{"formula": "near-interface Si vacancy at pseudomorphic Ge on Si(001)", "case": "2.1 Å into the Si from interface 1, at a site bonded to 4 Si, Fermi level at the VBM of Ge, against Si", "xc": "r2SCAN", "remark": "one site in one model; a nearby site is lower; not checked against measurements", "formation energy (q = -2) [eV]": 2.88}
{"formula": "Si2N2O", "sg": "Cmc21", "case": "C on N's site next to C on N's site, in its lowest form at each charge", "xc": "DD-r2SCAN", "remark": "not checked against measurements", "(2+/0) level relative to the valence band maximum [eV]": 1.23, "linear pressure coefficient of ε(+2/0) − E_VBM [meV/GPa]": 19, "d[E_C − ε(+2/0)]/dP [meV/GPa]": 45}
{"formula": "the reaction RuH2(PF3)4* → RuH2(PF3)3* + PF3* on Al/Ru-terminated RuAl(110)", "xc": "optB88-vdW//rev-vdW-DF2", "remark": "the same calculation in rev-vdW-DF2 missed its lab check; only an estimate, as no saddle converged", "apparent activation energy relative to the gas-phase reactant [eV]": -1.01}
{"formula": "cubic Al2Au", "sg": "Fm-3m", "case": "freestanding [110]-oriented nanowire, 0.57 nm in diameter,, wire stoichiometry Al4Au2, 6 atoms in the 1D unit cell", "xc": "r2SCAN", "fraction of bulk bonds broken in the ideal cut (bond cutoff 3.12 Å) [%]": 46, "fraction of atoms with CN < CN_bulk in the ideal bulk-truncated structure [%]": 100}
{"formula": "trigonal Al3Ni2", "sg": "P-3m1", "case": "Ag diffusion by exchange with a vacancy, replacing aluminum, with an aluminum-site vacancy as its partner", "xc": "r2SCAN", "remark": "not checked against measurements; the host rearranges differently round the pair and the lone vacancy; in the lowest pair an atom of Ni has filled the Al vacancy and left its own site empty", "solute–vacancy binding enthalpy at 0 K (positive when the pair is bound) [eV]": 0.20}
{"formula": "β-Si3N4(0001) slab functionalized with 6.0 NH2 and 6.0 NH per square nanometre, onto which 2.7 HCl per square nanometre were added", "case": "one impact of a neutral 25 eV Ar atom, along the normal, aimed 0.1 Å from the highest Si atom, closest distance of the line 1.66 Å to H 4.3 Å above the top and 1.73 Å to N 3.3 Å above the top, with the slab at 0 K, depths taken from the host's highest atom, positive beneath, negative above", "xc": "r2SCAN molecular dynamics", "remark": "the total energy wasn't well conserved; one trajectory, not a mean", "slab kinetic energy at 1.2 fs [eV]": 0.00, "slab kinetic energy at 7.1 fs [eV]": 0.00, "slab kinetic energy at 13 fs [eV]": 0.01, "slab kinetic energy at 18.9 fs [eV]": 0.14, "slab kinetic energy at 25 fs [eV]": 0.85, "slab kinetic energy at 31.2 fs [eV]": 2.16}
{"formula": "YAG (Y3Al5O12)", "sg": "Ia-3d", "case": "Be on Y's site", "xc": "DD-RSH-CAM", "remark": "this charge state isn't settled", "nearest-neighbor Be-O distance (charge state +3) [angstrom]": 1.58, "Be off-site displacement, q = +3 [angstrom]": 0.97, "nearest-neighbor Be-O distance (charge state +1) [angstrom]": 1.56, "Be off-site displacement, q = +1 [angstrom]": 1.39, "nearest-neighbor Be-O distance (charge state 0) [angstrom]": 1.56, "Be off-site displacement, q = 0 [angstrom]": 1.39}
{"formula": "initially bare Si(111)-(2×2) adatom–rest-atom surface after adsorption of 7.8 HCl per nm²", "case": "cell area 1.53 nm²", "xc": "r2SCAN+rVV10", "remark": "a rebuilt layer, which a real surface needn't reach", "average Bader charge on added Cl atoms coordinated to 1 Si [e]": -0.76, "average Cl–Si distance for added Cl with 1 bonded Si neighbours [angstrom]": 2.053}
{"formula": "SiC", "sg": "P63mc", "case": "recoiling C atom, 4H polytype, on one of the polytype's inequivalent sites, bonded to 4 Si, 192-atom cell at 0 K, kicked about 3° off [0001], 68° from pointing at a bonded neighbour, on a line that passes 0.2 Å from the Si atom 3.1 Å ahead, one trajectory after a recoil of 97.2 eV", "xc": "RPBE on r2SCAN geometries", "remark": "not checked against measurements", "stored energy of the relaxed damage [eV]": 16.75}
{"formula": "reaction AlH3(N(CH3)3)* → AlH2(N(CH3)3)* + H* on Ir(111) precovered with 6.8 Cl per nm²", "case": "A = 1.03 nm²", "xc": "rev-vdW-DF2", "remark": "the saddle has no imaginary mode on a rigid slab", "r(Al···H) of the scissile bond in the transition structure [angstrom]": 1.97, "q_Bader(ads) at the TS [e]": 1.50, "change in forward activation energy on including zero-point energy [eV]": 0.01}
{"formula": "isolated Ga adatom on Hf(0001)", "xc": "RPBE", "remark": "the same calculation in r2SCAN+rVV10 missed its lab check on barriers; the slab's magnetism may be an artefact", "minimum activation energy for surface diffusion by hopping [eV]": 0.222}
{"formula": "decomposition of SiH3Cl* to SiH3* + Cl* over Ni/Si-terminated NiSi(111) in the presence of coadsorbed CO (8.6 nm⁻²)", "case": "A = 1.16 nm²", "xc": "harmonic transition-state theory on RPBE//rev-vdW-DF2", "remark": "the surface itself rearranges; the layer rearranges into a higher form than its reference, and a lower one may exist; the barrier may be too high, as the path starts above the reactants' lowest state", "log10(k_rev/s⁻¹) at 300 °C, per site at unit coverages": -9.2}
{"formula": "[As(C6H4O2)2(OH)2]⁻ in aqueous solution", "case": "octahedral, singlet, ligand bound by 4 phenolic O; ligand, in any protonation state: catecholate", "xc": "B3LYP-D4/C-PCM with no outer waters", "harmonic wavenumber of the highest-frequency mode [cm^-1]": 3782}
{"formula": "zinc-blende CdTe", "sg": "F-43m", "case": "F_{Te}–Va_{Cd} complex, charge -1, Cs symmetry, local vibrational mode: the 2nd highest of 2", "xc": "r2SCAN", "fraction of the mode's kinetic energy localized on the defect's F atom": 0.62, "fraction of the mode's kinetic energy on a Cd atom 2.21 Å from the defect's F atom (larger fraction of 2 such atoms)": 0.18, "squared amplitude of the normalised mass-weighted eigenvector on a Cd atom 2.21 Å from the defect F, smaller of 2 such values": 0.18, "angular deviation from ⟨100⟩ of the motion of the fluorine atom in the defect [deg]": 12}
{"formula": "aqueous cleavage of the Si-Sb bond of SiH2(OH)-SbH2 (a cluster model of antimony-doped silicon) by HF with H3O⁺", "case": "extra explicit H2O: 3, etchant: 1 mol/L, preassociated, mechanism: associative", "xc": "ωB97M-V/SMD//B3LYP-D4", "remark": "this method missed its lab check; the change with temperature is unreliable", "activation free energy at 80 °C (largest rise from the reactants or any earlier minimum) [kJ/mol]": 80.6, "per-bond log10 TST rate (rate in s⁻¹) for 1 M preassociated etchant at T = 80 °C": 0.9}
{"formula": "bare Co(0001)", "case": "surface Co atom (bonded to 9 Co, and to Cl of the adsorbate; 0.1 Å above the adsorbate-free surface's top heavy atom; one of 4 alike) beside intact adsorbed HfCp2Cl2, coverage 1.19 per nm²", "xc": "r2SCAN ΔSCF on r2SCAN+rVV10 geometries", "remark": "its lab check passed, but had no case like this; its calibration, in a metal, may not carry over; about the mean of a spin-split line", "Co 2p3/2 core-level binding energy (CLBE, Fermi-level reference, aligned to one measured peak) [eV]": 778.29}
{"formula": "amorphous InGaZnO4 of low density (5.53 g/cm³)", "case": "O atom (bonded to 3 In and 1 Zn; 3.15 Å from the defect) at an O vacancy holding one H (charge -1; as H on metal; the missing O was bonded to 3 In and 1 Zn; nearest metals Zn at 2.1 Å, In at 2.3 Å, In at 2.5 Å, In at 2.5 Å and In at 2.8 Å)", "xc": "LAK on r2SCAN geometries", "remark": "such values missed their lab check; a learned potential made the glass; it may ionize in a larger cell; metals trap two of the electrons, and in HSE06 such forms are almost never as stable as charge +1", "¹⁷O quadrupolar coupling constant C_Q [MHz]": -2.24}
{"formula": "zinc-blende InP", "sg": "F-43m", "case": "Mn on In's site, charge -1, spin 5/2, about Td symmetry, nucleus: P with 4 In at 2.55 to 2.57 Å, 6.43 Å from the atom with the most spin, mean of 12 alike", "xc": "r2SCAN on HSE06 geometries", "remark": "the isotropic part lacks core polarization", "A_iso(³¹P) [MHz]": 4.54, "³¹P anisotropic hyperfine coupling constant b (A∥ = a + 2b) [MHz]": 0.52}
{"formula": "isolated In adatom on Nb(110)", "xc": "r2SCAN+rVV10", "nearest-neighbor Nb distance at the lowest-energy site [angstrom]": 2.86, "Δz from the clean surface's topmost atom, at the most stable binding site [angstrom]": 2.27, "Bader charge at the preferred adsorption site [e]": -0.14, "magnitude of the Hirshfeld atomic spin population N↑ − N↓ of the adatom at the minimum-energy site [Bohr magnetons]": 0.00}
{"formula": "clean buckled-dimer Ge(100)-p(2×2)", "case": "reaction Ti(NMe2)4 → Ti(NMe2)3* + NMe2* (dissociative adsorption), surface supercell of 1.28 nm²", "xc": "RPBE//r2SCAN+rVV10", "remark": "r2SCAN+rVV10 missed its lab check on barriers; a higher saddle may lie on the way; the saddle covers only a later part of the step; the saddle covers only part of the step", "reverse barrier [eV]": 0.37}
{"formula": "otherwise hydrogen-covered InN(0001) surface", "case": "reaction C2H5* → H* + C2H4(g) (β-hydride elimination; the group's β H atom goes to the In atom that bore the alkyl) at two neighbouring top atoms (In-C2H5 and In-H), θ_H = 0.75 ML, cell area 1.30 nm²", "xc": "r2SCAN+rVV10", "H–In distance for the bond formed in the reaction, in the product [angstrom]": 1.73}
{"formula": "gaseous B(OiPr)3", "case": "name: triisopropoxyborane", "xc": "G0W0@ωB97X-D3(BJ)//ωB97X-D3(BJ)", "IE of occupied level 7, numbered from the top with degenerate levels merged [eV]": 13.1, "IE of occupied level 8, numbered from the top with degenerate levels merged [eV]": 13.8, "IE of occupied level 9, numbered from the top with degenerate levels merged [eV]": 13.9, "IE of occupied level 10, numbered from the top with degenerate levels merged [eV]": 14.9, "IE of occupied level 11, numbered from the top with degenerate levels merged [eV]": 15.1, "IE of occupied level 12, numbered from the top with degenerate levels merged [eV]": 15.5}
{"formula": "amorphous TiSi2O6", "case": "one H2O molecule, at one cell's bottleneck, in a ring of 1 Ti, 5 Si and 6 O atoms, centred 1.7 Å from the nearest atom of the undisturbed glass, closest contact H to O 1.68 Å, at the transition state", "xc": "r2SCAN+rVV10", "remark": "a learned potential made the glass", "7th highest harmonic frequency of the guest (host atoms fixed) [cm^-1]": 360, "8th highest harmonic frequency of the guest (host atoms fixed) [cm^-1]": 300}
{"formula": "B1 BaO with 1 substitutional Mg on the Ba sublattice per 16-formula-unit supercell", "case": "space group R3m, zero stress", "xc": "r2SCAN+rVV10", "remark": "not checked against measurements", "effective coordination number (ECoN) of Mg": 3, "largest magnesium shift from the ideal position [angstrom]": 0.89, "largest oxygen shift from the ideal position [angstrom]": 0.38}